Computed values

compound; case; method; remark; result
MFM capacitor at 0 V (ferroelectric: Pca21 HfO₂ (001), both electrodes: Co-terminated CoSi₂ (001)); 8 cation planes thick, fluorite-type CoSi2 strained to fit the film, abrupt single-domain model, polarization counted from cubic fluorite, polarized from bottom to top, with one O moved from the film's outermost layer into the electrode at the bottom interface, one per 52 Å², neutral cell, planes counted from the interface that the polarization points away from; r²SCAN+rVV10; "not checked against measurements; the electrode is strained by up to 5.6%"; "change in band position relative to the Fermi level in cation plane 7 on introducing the defect -0.02 eV; change in band position relative to the Fermi level in cation plane 8 on introducing the defect 0.00 eV"
polar orthorhombic (Pca21) ZrO2 with C on 1.56% of the anion sites and compensating vacancies on 1.56% of the O sites; stress-free, Zr32CO62 cell; HSE; not checked against measurements; direction-averaged optical permittivity 4.81